Zr6N5 [C2/m], (1 1 0) surface, 4.6-Å-thick slab / r2SCAN+SOC / work function 3.42 eV